surface V_Ir on IrSi(010) (MnP prototype, Ir/Si termination), ideal cut by RPBE (remark: the same calculation in r2SCAN missed its lab check on pure metals' adatoms; the perfect crystal would probably distort at 0 K; a lower path may exist; this ideal face wouldn't be stable in equilibrium; the crystal distorts easily, so it may depend on the cell; may not be converged with the cell's size) → activation energy for diffusion along [100] (formation + migration), stoichiometric crystal at 300 °C 1.68 eV, effective diffusion barrier across [100], formation energy plus migration barrier, stoichiometric crystal at 300 °C 3.03 eV